* acetic acid attack in water that cleaves the Ga–As bond of a Ga(OH)2(H2O)-AsH2 cluster used to model GaAs, 3 further explicit waters, etchant at 1 mol/L, a path on which the metal first binds the new group: ωB97M-V/C-PCM//B3LYP-D4 (remark: this method missed its lab check; a lower path may exist; the metal has fewer neighbors than in many solids, so may react far more easily than its film; the metal may hold too few waters; ωB97M-V's barriers on metals are below measured ones) Gibbs free energy of activation ΔG‡ at 25 °C for the greatest climb from the reactants or any previously reached minimum 118.3 kJ mol⁻¹, per-bond log10 TST rate (rate in s⁻¹) for 1 M etchant at T = 25 °C -7.9
* Ag2BiO3 [Pnna], r2SCAN structure, axes a < b < c: r2SCAN with spin–orbit coupling (remark: its Fermi surface is small, so slight doping could change this greatly) resistivity–mean free path product for transport along a, constant-λ approximation 356 ×10⁻¹⁶ Ω m², resistivity–mean free path product for transport along b, constant-λ approximation 106 ×10⁻¹⁶ Ω m², ρλ along the c axis at constant λ 397 ×10⁻¹⁶ Ω m², resistivity × mean free path (constant MFP, based on direction-averaged conductivity) 203 ×10⁻¹⁶ Ω m²
* amorphous In-Zn oxide (In:Zn = 2:1), O atom (bonded to 2 In and 1 Zn; 3.70 Å from the defect) at an O vacancy holding one H (charge -1; as H on metal; the missing O was bonded to 3 In; nearest metals In at 2.0 Å, In at 2.0 Å, In at 2.2 Å, In at 3.3 Å and In at 3.8 Å): LAK on r2SCAN geometries (remark: such values missed their lab check; a learned potential made the glass; the structure isn't a minimum in HSE06; it may ionize in a larger cell; metals trap two of the electrons, and in HSE06 such forms are almost never as stable as charge +1; includes a lasting rearrangement of the glass) NQCC C_Q for ¹⁷O 4.51 MHz
* splitting of a free IrOI molecule into neutral IrO and I fragments: r2SCAN-D4//ωB97X-D3(BJ) (remark: not checked against measurements; a ground state's spin is unsure) bond strength (BDE, 0 K) 3.10 eV
* wurtzite AlN co-doped with Ca (16.7% of cation sites) and Si (16.7% of cation sites), (0001) film at +1% biaxial strain, one quasi-random Al32Ca8Si8N48 cell: r2SCAN+rVV10 cell volume divided by the number of cation sites 22.53 Å3, axial ratio 1.570, internal parameter u averaged over the cell 0.3862, mean in-plane stress (tensile positive) 3.6 GPa
* As dangling-bond centre with one As, one Ga and one In neighbour near the interface of Al2O3 and As-terminated In0.5Ga0.5As(001), 1.4 Å into the In0.5Ga0.5As from interface 2, the lower As-terminated (001) face of In0.5Ga0.5As against Al2O3, total charge 0, reaction: among the atoms of As• + HF, a step that breaks As-H and forms As-H: RPBE + transition-state theory with a kT/h prefactor (remark: one path at one site in one model; a more direct path may be much lower; more than one step, with one saddle converged; not checked against measurements) log10 k_f (k_f in s⁻¹, ZPE-corrected) at 125 °C -7.4, log10 k_f (k_f in s⁻¹, ZPE-corrected) at 400 °C 1.1
* N_O-H complex near the a-Al2O3/a-InGaZnO4 interface, 2.5 Å into the amorphous InGaZnO4 from interface 1: DFT-r2SCAN (remark: one site in one model; includes a wider rearrangement of the stack; not checked against measurements) E_b(H) referenced to H interstitial 4.7 Å inside a-InGaZnO4, bound > 0, E_F = E_C of a-InGaZnO4 0.43 eV
* B-doped wurtzite AlN with B on 2.08% of cation sites, stress-free, one quasi-random Al47BN48 cell: DFT-HSE06 longitudinal sound velocity v_33^D 11.20 km s⁻¹
* restructured a-InGaZnO4 with OH groups after adsorption of 5.2 HCl molecules per nm², reaction HCl(g) → HCl(surface, split or whole), 1.16 nm² cell: r2SCAN+rVV10 (remark: not checked against measurements; a rebuilt layer, which a real surface needn't reach; one patch of a glass that a learned potential made) ΔE_r averaged over coverage from 0 to this value -1.53 eV, coverage-averaged reaction energy, 3.4 nm⁻² → this coverage -1.17 eV
* m-zirconium dioxide, interstitial C (C_{i}), charge -1, spin 1/2, about C1 symmetry, nucleus: Zr with 7 O at 2.13 to 2.33 Å and 1 C at 2.19 Å, 2.19 Å from the atom with the most spin: DD-PBE0 on HSE06 geometries (remark: this charge is never the stable one; the isotropic part is numerically unsure by about 3 MHz; the isotropic part lacks core polarization) ⁹¹Zr isotropic hyperfine coupling constant -9.09 MHz
* Sc-substituted AlN in the layered hexagonal phase, kept flat, with Sc at 8.33% cation-site occupancy, clamped to the wurtzite phase's (0001) plane at +3% biaxial strain, one quasi-random Al44Sc4N48 cell: DFT-PBEsol (remark: not checked against measurements) film energy relative to the wurtzite-type film 136.8 meV per formula unit
* vapor-phase conversion of WCl6 and SiH(CH3)3 into WHCl5 and SiCl(CH3)3 by exchange of ligands: transition-state theory with Eckart tunneling on ωB97M-V//ωB97X-D3(BJ) (remark: not checked against measurements; part of the path wasn't followed, so the barrier may be higher) log10(k_∞/k_coll) at 100 °C -11.4, log10(k_∞/k_coll) at 200 °C -10.1, log10(k_∞/k_coll) at 300 °C -9.2, log10(k_∞/k_coll) at 400 °C -8.5
* aqueous cleavage of the Si-O bond of Si(OH)3-OAs(OH)2 (a cluster model of arsenic-doped oxide) by water, 3 further explicit waters, in pure water, associative path: PBE0-D3(BJ)/SMD//B3LYP-D4 (remark: this method missed its lab check) Gibbs free energy of activation ΔG‡ at 25 °C for the greatest climb from the reactants or any previously reached minimum 72.8 kJ mol⁻¹, log10 of the Eyring rate constant per bond (s⁻¹) in pure water at 25 °C 0.0
* gas-phase ion-pair formation e⁻ + CF3COMe → CH3C(O)CF2⁺ + F⁻ + e⁻, parent molecule: 1,1,1-trifluoroacetone: ωB97M-V//ωB97X-D3(BJ) (remark: not checked against measurements) thermochemical threshold E_th(0 K) 10.26 eV
* aluminum nitride, interstitial C (C_{i}), charge 0, spin 1, about Cs symmetry, nucleus: Al with 3 N at 1.86 to 1.87 Å and 1 C at 1.91 Å, 1.91 Å from the atom with the most spin, mean of 2 alike: DD-PBE0 on HSE06 geometries (remark: the ground state is unsure; the isotropic part lacks core polarization) ²⁷Al Fermi contact coupling A_iso 77.8 MHz, axial hyperfine coupling constant b of ²⁷Al with A∥ = a + 2b 8.10 MHz
* Si (Fd-3m) doped with 0.781 at.% substitutional Te (3.9×10²⁰ cm⁻³), periodic array of neutral dopants, at the undoped r2SCAN lattice, no spin-orbit coupling: LAK on r2SCAN geometries (remark: the same calculation in HSE06 missed its lab check) Drude effective mass of the dopant-free host with as many conduction electrons, modelled with rigid bands 0.375 m_0, unscreened plasma frequency ħω_p (rigid-band model of the undoped host, same electron density) 1.69 eV
* unsupported 5-cation-layer (111) slab cleaved from ferroelectric o-HfO2 (Pca21), polar axis c, with 2 × (OH⁻ added on the positive face and H⁺ added on the negative face) per 45 Å² cell: r2SCAN+rVV10 (remark: not checked against measurements; includes the effect of the field from its faces' net charge) half the slab's total excess 2D stress along the 7.11 Å lattice vector (tensile positive) 3.48 N/m, excess stress per surface transverse to the 7.11 Å cell edge (positive values tensile) 3.09 N/m, absolute off-diagonal in-plane component of the excess stress tensor per face, with one axis along the 7.11 Å cell edge 1.20 N/m
* gaseous NiOBr, name: bromooxonickel: binary-encounter-Bethe (BEB) theory on Hartree-Fock orbitals with an ωB97M-V threshold (remark: not checked against measurements; its ionization threshold is unsure; Hartree-Fock's electronic state may differ from DFT's) k_ion (Maxwellian electrons, k_BT = 2 eV) 2.2e-16 m³/s, k_ion (Maxwellian electrons, k_BT = 3 eV) 1.8e-15 m³/s, k_ion (Maxwellian electrons, k_BT = 5 eV) 1.2e-14 m³/s, k_ion (Maxwellian electrons, k_BT = 10 eV) 5.8e-14 m³/s
* W in place of one Al atom 4.3 Å below the Al/Rh-terminated RhAl(110) surface: rev-vdW-DF2 (remark: this method missed its lab check on pure metals) substitution energy E_sub (W on the Al site, elemental solid reference states) 3.32 eV
* (100) HfF4, reaction Hf* + 4 F* + 3 SiH4(g) → Hf vacancy + HfH3F(g) + 3 SiH3F(g) at a top Hf atom (originally bonded to 6 F), 1.52 nm² cell: ωB97M-V//r2SCAN+rVV10 (remark: r2SCAN+rVV10 missed its lab check on which materials etch) energy of the overall reaction per atom removed 6.91 eV
* the second transition state in the aqueous oxidation of the Si-Si bond of Si(OH)3-SiH3 (a cluster model of silicon) by H2O2 with NH3, 3 further explicit waters, etchant at 1 mol/L, its parts already together, multistep oxidation; at this point: Si-O forms, Si-Si breaks, O-O breaks and H transfer: B3LYP-D4/C-PCM Si–Si_LG distance (LG: leaving group) 2.459 angstrom, magnitude of the imaginary vibrational frequency 436 cm⁻¹
* zinc-blende Ge0.5Si0.5, Ta incorporated on the Si sublattice (Ta_{Si}), in the growth that favours it most, with chemical potentials relative to the elements of -1.38 eV for Ta and 0 eV for Si: r2SCAN with HSE06 band edges (remark: not checked against measurements) defect formation energy at the valence band maximum (q = 0) 5.05 eV, defect formation energy at the valence band maximum (q = -1) 5.84 eV, formation energy (E_F = E_g/2) 5.05 eV
* the gas-phase reaction Li(NMe2) → LiH + MeN=CH2: r2SCAN-D4//PBE0-D3(BJ) (remark: not checked against measurements) 298 K reaction enthalpy 150.2 kJ mol⁻¹
* the aqueous oxidation of the Si-Si bond of Si(OH)F-Si on an edge of a ten-atom cage cut from silicon and capped with H, as on a (100) face (a cluster model of silicon) by H2O2, 3 further explicit waters, etchant at 1 mol/L, multistep oxidation: PBE0-D3(BJ)/SMD//B3LYP-D4 (remark: this method missed its lab check; the change with temperature is unreliable) per-bond log10 TST rate (rate in s⁻¹) for 1 M etchant at T = 80 °C 2.1
* unimolecular gas-phase decomposition of Ga(O2CH)3 to Ga(O2CH)2 + O2CH: r2SCAN-D4//ωB97X-D3(BJ) (remark: not checked against measurements) bond strength (BDE, 0 K) 4.28 eV
* gaseous B(AsH3)⁻, triplet, in loosely held pieces, anion of: (arsine)boron: ωB97X-D3(BJ) ZPE correction 0.547 eV, lowest harmonic frequency 182 cm⁻¹, highest harmonic frequency 2209 cm⁻¹
* silylation channel of the gas-phase RhCl(CO)2 + Si2Cl6 reaction leading to Rh(SiCl3)(CO)2 + SiCl4: ωB97X-D3(BJ) relative entropy ΔS of the singlet TS in step 2 of 2 at 298 K and 1 bar (separated reactants as zero) -194.8 J/(mol K), vibrational zero-point term in H(TS) − H(separated reactants) for elementary step 2 of 2 along the singlet route 1.9 kJ mol⁻¹
* Ru growth on Ru(0001) by thermal ALD, half-cycle A: Ru(tmm)(CO)3, half-cycle B: HCOOH, doses: 10 Pa for 2 s then 100 Pa for 10 s, with 5 s purges, tmm: trimethylenemethane: a mean-field microkinetic model on optB88-vdW//rev-vdW-DF2 (worse than guessing on published processes) (remark: this model missed its lab check; the model has no sink for the precursor's carbon, so any that stays limits growth; no growth of Ru, with solid C favoured; that may be false, as this functional puts deposition too far uphill; not yet steady) net Ru gain per ALD cycle at a substrate temperature of 200 °C 0.0097 atoms/nm²
* gallium nitride, interstitial Ti (Ti_{i}), in its lowest form at each charge: DFT-HSE06 (remark: not checked against measurements) min eig(P_ij), elastic dipole tensor, q = +2, E_F − E_VBM = 0 (positive for expansion) 10.4 eV, middle eigenvalue of the elastic dipole tensor, charge state +2, E_F at the valence band maximum (positive for lattice expansion) 21.6 eV, largest principal value of the elastic dipole tensor in charge state +2 with the Fermi level at the VBM (positive for lattice expansion) 21.6 eV
* bare TiN(100), reaction Mo(NtBu)2(NMe2)2 → Mo(NtBu)2(NMe2)* + NMe2* (Mo(NtBu)2(NMe2)2 = bis(tert-butylimido)bis(dimethylamido)molybdenum) at a full inhibitor layer of butanal (bound by butanal → C4H7O* + ½ H2; 5.6 per nm²), 1.78 nm² cell: optB88-vdW//r2SCAN+rVV10 (remark: not checked against measurements; from a constrained structure, not a true saddle; its electronic state is in doubt; the inhibitors move aside, over an unknown barrier) ΔE‡ (from the adsorbed state) 4.65 eV
* the aqueous oxidation of the Si-H bond of SiH(SiH3)2-H (a cluster model of silicon) by H2O2 with NH3, 3 further explicit waters, etchant at 1 mol/L, its parts already together, an alternative to the lowest path found, one-step oxidation: DLPNO-CCSD(T)/CBS//B3LYP-D4 plus ωB97M-V/SMD solvation (remark: this method missed its lab check) Gibbs free energy of activation ΔG‡ at 25 °C for the greatest climb from the reactants or any previously reached minimum 103.3 kJ mol⁻¹
* a-Ga-Zn-O (cation ratio Ga:Zn = 1:2), Zn atom (bonded to 4 O; 3.68 Å from the defect) at an O vacancy holding two H (charge 0; as two H on metals; the missing O was bonded to 1 Ga and 3 Zn; nearest metals Zn at 1.6 Å, Ga at 1.9 Å, Zn at 1.9 Å, Zn at 3.0 Å and Zn at 3.2 Å): DFT-r2SCAN (remark: such values missed their lab check; a learned potential made the glass) C_Q(⁶⁷Zn) 10.1 MHz, η_Q 0.32